Calculations on a Hf atom (in Cl3Hf; bonded to 3 Cl, and to 3 O of the surface) of the adsorbed product of the step O-H* + HfCl4 → O-HfCl3* + HCl on amorphous Al2O3 with 7.2 OH groups/nm² (adsorbate coverage of 0.90 per nm²) with HSE06 ΔSCF on r2SCAN+rVV10 geometries (remark: not checked against measurements; one small patch, and a learned potential made the glass; the surface is metastable, as it has a lower form; the product may have lower forms; less sure for a transition metal in a compound) yield a Hf 4f7/2 BE shift from Hf with 4 bonded Cl neighbors in HfCl4 vapor of -2.04 eV.

Calculations on a water molecule taken up intact or as two OH groups by an amorphous oxide of indium, gallium and zinc in the atomic ratio 4:1:1 with HSE06 (remark: a learned potential made the glass; not checked against measurements, and a related check on crystals missed) yield a standard deviation over sites beside voids of the energy as two hydroxyls less that as the whole molecule of 0.35 eV.

Calculations on the reaction Mo(CH2CHCH2)Cp(CO)2* + O* → Mo(CH2CHCH)Cp(CO)2* + OH* on Mo(110) with r2SCAN+rVV10//rev-vdW-DF2 (remark: the same calculation in rev-vdW-DF2 missed its lab check) yield an activation energy relative to the separately adsorbed reactants of 1.84 eV.

With transition-state theory on ωB97M-V//r2SCAN+rVV10, we obtain for the reaction [C4H9S]* + Hf(NMe2)4 → NMe2* + [C4H9S]Hf(NMe2)3 (Hf(NMe2)4 = tetrakis(dimethylamido)hafnium) at a full inhibitor layer of butanethiol (bound by BuSH → C4H9S* + H*; 0.7 per nm²) on dried a-SiO2 with strained, exposed Si sites and 1.4 free OH/nm² (1.45 nm² surface unit cell, gas-phase pressure of 10 Pa) (remark: not checked against measurements; an unconfirmed saddle; one patch of a glass that a learned potential made; the slab has a lower form; with estimated vibrations) a log10 of the surface reaction rate constant relative to the adsorbed state, k in s⁻¹, T = 250 °C of -4.6.

With PW6B95-D3(BJ)//ωB97X-D3(BJ), we obtain for the gas-phase reaction between TaBr5 and atomic H yielding TaBr4 and HBr by abstraction (remark: the same calculation in ωB97M-V missed its lab check on activation energies; strong spin-orbit coupling is left out) an enthalpy of activation at 298 K (doublet pathway, from separated reactants) of 0.9 kJ mol⁻¹.

With transition-state theory on rev-vdW-DF2//r2SCAN+rVV10, we obtain for the reaction CH3S* + H* → MeSH at a full inhibitor layer of methanethiol (bound by MeSH + OH* → CH3S* + H2O; 3.3 per nm²) on amorphous HfO2 with 6.7 OH per nm² (1.19 nm² cell) (remark: r2SCAN+rVV10 missed its lab check on layers' densities and losses; an unconfirmed saddle; one patch of a glass that a learned potential made; with estimated vibrations) a log10 of the net rate per site in s⁻¹ at 150 °C, ignoring competing reactions of -4.6, a log10 of the net rate per site in s⁻¹ at 250 °C, ignoring competing reactions of -0.5, a log10 of the net rate per site in s⁻¹ at 350 °C, ignoring competing reactions of 2.3 and a log10 of the net rate per site in s⁻¹ at 450 °C, ignoring competing reactions of 4.3.

With scalar-relativistic r2SCAN, we obtain for an isolated pair of neutral N and Cu atoms (lowest electronic state found, spin-unrestricted) an expectation value of S² at a separation of 1.5 Å of 2.02.

Calculations on gaseous ZnMe(NEtMe)⁺ (doublet, cation of: (ethylmethylamido)(methyl)zinc) with ωB97X-D3(BJ) yield a Hirshfeld charge q(Zn) of 0.61 e, a net Hirshfeld charge on the Me ligand of -0.09 e, a Hirshfeld charge on the NEtMe ligand of 0.48 e, a Hirshfeld spin on Zn of 0.04, a CH3 spin population (Hirshfeld) of -0.01 and a Hirshfeld spin on the ethylmethylamide ligand of 0.96.